Computed values

| Crystal | Space group | System | Functional | Remark | Result |
|---|---|---|---|---|---|
| monoclinic hafnium dioxide | P2_1/c | aluminum–lanthanum defect pair (Al_Hf–La_Hf), charge -2 | r2SCAN | such values missed their lab check | initial-state O 1s BE shift vs. pristine bulk (one atom, 1.0 Å from defect center) -1.14 eV; initial-state O 1s BE shift vs. pristine bulk (one atom, 2.0 Å from defect center) -0.45 eV; initial-state O 1s BE shift vs. pristine bulk (one atom, 2.3 Å from defect center) -0.55 eV; initial-state O 1s BE shift vs. pristine bulk (one atom, 2.6 Å from defect center) -0.52 eV; initial-state O 1s BE shift vs. pristine bulk (one atom, 3.1 Å from defect center) -0.66 eV; oxygen 1s initial-state core-level shift (CLS) in binding energy with respect to the pristine crystal, for the one atom with the lower value among 2 inequivalent types 3.2 Å from the center of the defect -0.73 eV |
| bixbyite indium sesquioxide | - | nitrogen–titanium defect pair (N_O–Ti_In), charge 0, on the In site with 6 O at 2.13 to 2.23 Å | r2SCAN | such values missed their lab check | initial-state O 1s BE shift vs. pristine bulk (one atom, 2.2 Å from defect center) 0.04 eV; initial-state O 1s BE shift vs. pristine bulk (one atom, 2.3 Å from defect center) -0.20 eV; initial-state O 1s BE shift vs. pristine bulk (one atom, 2.4 Å from defect center) 0.11 eV; initial-state O 1s BE shift vs. pristine bulk (one atom, 2.5 Å from defect center) 0.08 eV; initial-state O 1s BE shift vs. pristine bulk (one atom, 3.2 Å from defect center) -0.25 eV; initial-state O 1s BE shift vs. pristine bulk (one atom, 3.5 Å from defect center) -0.10 eV |
| bromellite (beryllia) | - | lithium substituting for beryllium, charge -1 | r2SCAN | such values missed their lab check | mean O 1s BE shift vs. defect-free bulk in the initial-state approximation (3 atoms 1.8 Å from the defect centre, lower-valued of 2 groups at this distance) -1.58 eV; initial-state ΔEB(O 1s) w.r.t. perfect crystal (one atom at r = 1.8 Å from defect center, higher-valued of 2 site types at this r) -1.51 eV; initial-state O 1s BE shift vs. pristine bulk (one atom, 2.7 Å from defect center) -0.62 eV |
| alpha-quartz GeO2 | P3121 | vacancy of O next to a vacancy of O, charge +2 | r2SCAN | such values missed their lab check; an unsure alignment | mean initial-state O 1s binding energy shift of 2 atoms at 4.3 Å from the defect centre, relative to the pristine crystal 1.10 eV; oxygen 1s initial-state core-level shift (CLS) in binding energy with respect to the pristine crystal, for the one atom with the lower value among 2 inequivalent types 4.4 Å from the center of the defect 1.05 eV; initial-state ΔEB(O 1s) w.r.t. perfect crystal (one atom at r = 4.4 Å from defect center, higher-valued of 2 site types at this r) 1.19 eV; initial-state Ge 2p BE shift vs. pristine bulk (one atom, 4.4 Å from defect center) 1.56 eV; mean initial-state O 1s binding energy shift of 2 atoms at 6.2 Å from the defect centre, relative to the pristine crystal 2.64 eV; initial-state Ge 2p BE shift vs. pristine bulk (one atom, 7.2 Å from defect center) 1.30 eV |
| rhombohedral lanthanum aluminum oxide | - | magnesium–vacancy defect pair (Mg_Al–Vac_Al), charge -2 | r2SCAN | such values missed their lab check | initial-state O 1s BE shift vs. pristine bulk (one atom, 2.8 Å from defect center) -0.58 eV; initial-state O 1s BE shift vs. pristine bulk (one atom, 3.0 Å from defect center) -0.96 eV; oxygen 1s initial-state core-level shift (CLS) in binding energy with respect to the pristine crystal, for the one atom with the lower value among 2 inequivalent types 3.9 Å from the center of the defect -0.85 eV; initial-state ΔEB(O 1s) w.r.t. perfect crystal (one atom at r = 3.9 Å from defect center, higher-valued of 2 site types at this r) -0.38 eV |
| HZO | Pc | lanthanum–vacancy defect pair (La_Zr–Vac_O), polar orthorhombic phase, Hf and Zr in alternate (001) planes, charge -1, on the O site with 2 Zr at 2.04 to 2.16 Å and 1 Hf at 2.13 Å | r2SCAN | such values missed their lab check | initial-state O 1s BE shift vs. pristine bulk (one atom, 3.7 Å from defect center) -0.10 eV |
| Cu2O | Pn-3m | Cl on O's site next to N on O's site, charge 0 | r2SCAN | such values missed their lab check | initial-state O 1s BE shift vs. pristine bulk (one atom, 2.3 Å from defect center) -0.34 eV; initial-state O 1s BE shift vs. pristine bulk (one atom, 4.7 Å from defect center) -0.17 eV |